rev-vdW-DF2 predicts that c-C(CH2CH3)CH(O)CHCHCHCH/Ru(10-11) has a minimum bond length from adsorbed-species carbon to surface ruthenium of 2.12 angstrom, a minimum bond length from adsorbed-species oxygen to surface ruthenium of 2.09 angstrom, a maximum C–C bond distance in the adsorbate of 1.53 angstrom and a C–O bond distance in the adsorbate of 1.46 angstrom.